Calculated properties

Q: What does HSE06 on r2SCAN geometries give for a Ga atom (bonded to 4 O at 1.81 to 1.86 Å) in melt-quenched amorphous InGaZnO₄ (quench rate 270 K/ps) (pristine, quenched model 7) (remark: such values missed their lab check; a learned potential made the glass)?
A: The ⁷¹Ga quadrupolar coupling constant C_Q is 12.4 MHz.

Q: What does ωB97M-V//ωB97X-D3(BJ) give for F-atom loss on electron ionization of gaseous GaF₂Br (products: GaFBr⁺ + F + 2 e⁻) (remark: not checked against measurements)?
A: The thermochemical onset at 0 K is 13.51 eV.

Q: What does DFT-r2SCAN give for the (O_{C} + Ge_{Si}) complex in 4H-carborundum (4H polytype, charge 0, on the Si site with 4 C at 1.89 to 1.90 Å and the C site with 4 Si at 1.89 Å)?
A: The Q_Si (Bader, single atom at r = 3.5 Å from the defect centre) is 2.78 e, the Q_C (Bader, single atom at r = 3.6 Å from the defect centre) is -2.71 e, the average partial charge from Bader analysis of 2 carbon atoms 3.7 Å away from the defect center is -2.79 e, the Q_Si (Bader, single atom at r = 4.2 Å from the defect centre) is 2.78 e and the Q_Si (Bader, single atom at r = 4.8 Å from the defect centre) is 2.74 e.

Task: estimate the DFT-r2SCAN result for a Ga atom (bonded to 4 O; 3.15 Å from the defect) at an O vacancy holding one H (charge -1; as H on metal; the missing O was bonded to 1 In and 2 Zn; nearest metals Zn at 1.8 Å, In at 2.1 Å, Zn at 2.8 Å, Zn at 2.8 Å and Zn at 3.0 Å) in amorphous In-Ga-Zn oxide (In:Ga:Zn = 1:3:6) (remark: such values missed their lab check; a learned potential made the glass; it may ionize in a larger cell; metals trap two of the electrons, and in HSE06 such forms are almost never as stable as charge +1).
Answer: ⁷¹Ga quadrupolar coupling constant C_Q -8.5 MHz and asymmetry parameter η of the electric field gradient tensor 0.39

Task: estimate the CCSD(T)//PBE0-D3(BJ) result for the gas-phase reaction GaI3 + H2O → GaI2(OH) + HI (remark: not checked against measurements).
Answer: reaction enthalpy ΔHr at T = 298 K 67.7 kJ mol⁻¹

Task: estimate the rev-vdW-DF2 result for the band of the C-H stretch of CH3 bonded to N (the highest in wavenumber of 3 such; one mode per cell) at the reacting site after the step N-H* + Hf(NEtMe)4 → N-Hf(NEtMe)3* + HNEtMe on AlN(10-10), with one NH2 on each top Al and one H on each top N (0.9 nm² cell) (remark: the product may have lower forms).
Answer: mean bond length ⟨r⟩ of the stretching bonds 1.096 Å

Task: estimate the binary-encounter-Bethe (BEB) theory on Hartree-Fock orbitals with an ωB97M-V threshold result for gaseous MoCl3(OMe) (name: trichloro(methoxo)molybdenum) (remark: not checked against measurements; Hartree-Fock's electronic state may differ from DFT's).
Answer: electron-impact total ionization cross section (TICS) at 70 eV 16.7 Å², electron-impact total ionization cross section (TICS) at 100 eV 16.5 Å², electron-impact total ionization cross section (TICS) at 200 eV 13.2 Å², electron-impact total ionization cross section (TICS) at 500 eV 7.84 Å² and electron-impact total ionization cross section (TICS) at 1000 eV 4.77 Å²

Task: estimate the DFT-r2SCAN result for Sb_{Si} in zinc-blende Si₀.₅Ge₀.₅ (atomically ordered alloy, defect with charge q = +1) (remark: such values missed their lab check; one k-point can split like atoms by about 0.3 eV; the frozen core may make Si's shifts 10 to 20% too large).
Answer: initial-state EB(defective) − EB(pristine) for Si 2p, averaged over 12 atoms 4.0 Å from the defect center 0.28 eV